1. AgAl (R-3m), Au substituting for Ag, 1 in 16: GGA-PBEsol lattice constant a 2.925 Å, lattice constant c 13.12 Å, mean distance from the doped site to its 12 nearest neighbours 2.842 Å, change in volume per atom 0.077 %
2. ReNCl₄ (I4, #79), W dopant on a Re site, 1 in 4: rev-vdW-DF2 lattice constant a 8.203 Å, lattice constant c 3.992 Å, mean distance from the doped site to its nearest neighbour 1.768 Å, change in volume per atom -0.116 %
3. Cd2SeTe (R3m), As substituting for Se, 1 in 7: GGA-PBE lattice constant a 4.512 Å, lattice constant c 22.31 Å, mean distance from the doped site to its 4 nearest neighbours 2.614 Å, change in volume per atom -0.405 %
4. zinc-blende Sn₀.₅Ge₀.₅: GGA-PBEsol lattice constant a 6.121 Å